Simulation summary

When YIn2GaN4 (Cm) is calculated with r2SCAN, the m_e* is 0.12 m_0.

When InScN2 (Cm) is calculated with PBEsol, the bulk modulus is 139 GPa.